First-principles data

At the an index that was given by hand level, Sc3Ti5N8 in No. 166 (gap: HSE06) (remark: with an index that was given by hand) shows a two-pitch best-focus delta of the mask of 7.0 nm, a thickness for OD 3 at 193 nm of 70 nm, a dense-line contrast of the mask of 99.4 %, a real part of the film's complex refractive index at 193 nm of 2.20 and an imaginary refractive index k of the film at 193 nm of 1.50.
At the r2SCANh level, Ba2Nb2O7 in Cmcm shows a calculated direct band gap of 3.78 eV, a calculated fundamental gap including spin–orbit effects of 3.77 eV, a mass density of 5.93 g/cm³ and an energy relative to competing phases of 14 meV/atom.